## InGaZnO<sub>4</sub> in a low-density amorphous state at 5.24 g/cm³, Zn atom (neighbours O at 1.93, 1.94 and 1.98 Å; H at 1.71 Å; nearest metal Zn at 2.87 Å; 1.71 Å from the defect) at an O vacancy holding one H (charge 0; as H on metal; the missing O was bonded to 2 Ga and 1 Zn; nearest metals Zn at 1.6 Å, Ga at 1.9 Å, Ga at 2.7 Å, Zn at 2.8 Å and Zn at 3.6 Å)
LAK on r2SCAN geometries results
remark: a learned potential made the glass; this form is never the stable one in HSE06
site-projected s spin magnetisation (PAW sphere): 0.006 electrons
p-orbital spin population in the atom's PAW sphere: 0.009 electrons
local d spin magnetization in the PAW sphere: 0.004 electrons

## the reaction MoF6* + SiH3* → MoF5* + SiH3F* on Si-terminated Mo5Si3(110)
harmonic transition-state theory on optB88-vdW//rev-vdW-DF2 results
remark: the same calculation in rev-vdW-DF2 missed its lab check on barriers; a lower path, on which other bonds change too, may exist; further bonds break past the saddle
log10(k<sub>f</sub>/s⁻¹) at 200 °C, per site at unit coverages: -3.9
log10(k<sub>f</sub>/s⁻¹) at 300 °C, per site at unit coverages: -0.9
log10(k<sub>f</sub>/s⁻¹) at 400 °C, per site at unit coverages: 1.3
lg(k<sub>rev</sub>/s⁻¹) at 300 °C, site-normalised, unit coverages: -9.5

## α-cristobalite SiO2(101) with 4.9 single silanols per nm², band of the Si-O stretch of OH bonded to Si (mixed with the bend of OH bonded to Si; motion of the slab's own bonds; the higher in wavenumber of 2 such; one mode per cell) at the reacting site before the step Zr-O-H* + Hf(NMe2)4 → Zr-O-Hf(NMe2)3* + HNMe2 (earlier: ZrCl4 binds at O-H and loses Cl as HCl, then H2O replaces the grafted group's Cl with OH, releasing HCl (three times)), 1.6 nm² cell
r2SCAN+rVV10 results
bond length averaged over the stretching bonds: 1.614 Å
Cartesian force constant of the bonded pair projected onto the bond axis: 28.0 eV/Å²
band composition (share of the assigned motion): 29 %

## HCO adsorbed on F-precovered Ru(0001) with 11.8 F atoms per nm², in-plane cell area 1.02 nm²
RPBE//rev-vdW-DF2 results
remark: the same calculation in rev-vdW-DF2 missed its lab check on clean surfaces; an adsorbed state may be short-lived
weakening of adsorption relative to the clean surface (positive if weaker): 1.18 eV

## MoF<sub>6</sub> on the unpassivated (111) face of bixbyite-phase Y<sub>2</sub>O<sub>3</sub>, undissociated, 0.52 molecules/nm²
ωB97M-V//r2SCAN+rVV10 results
remark: not checked against measurements; at best metastable, as a reacted form is lower in r2SCAN+rVV10
energy of adsorption, negative when adsorption is favorable: -3.33 eV

## adsorbate-free NiO(100), reaction NiCl2(py)2* + 2 H* (on O) → Ni vacancy holding 2 H + NiCl2(py)2(g) (py = pyridine) at a top Ni atom (originally bonded to 5 O), surface area of 1.38 nm² per cell
r2SCAN+rVV10 results
remark: not checked against measurements; a structure isn't fully relaxed; another spin state is close in energy
desorption energy of the etching product: 2.70 eV

## a-InGaZnO (In:Ga:Zn = 2:1:3), Zn atom (bonded to 4 O at 1.93 to 2.01 Å), non-defective cell, melt-quench realization 7
r2SCAN results
remark: such values missed their lab check; a learned potential made the glass
⁶⁷Zn C_Q: -16.9 MHz
η<sub>Q</sub>: 0.55

## H<sub>3</sub>O⁺-assisted cleavage of the Si–N bond of SiF<sub>3</sub>-NHSi(NH<sub>2</sub>)<sub>3</sub> (a Si3N4 model cluster) by HF in water, 3 extra explicit H2O, [preassociated etchant] = 1 M, associative mechanism
ωB97M-V/SMD//B3LYP-D4 results
remark: this method missed its lab check; ωB97M-V's Si-N barriers are far below those from measured etch rates
Gibbs free energy of activation ΔG‡ at 25 °C for the greatest climb from the reactants or any previously reached minimum: 42.6 kJ/mol
lg(k/s⁻¹) per bond from Eyring theory at 25 °C and c(preassociated etchant) = 1 mol/L: 5.3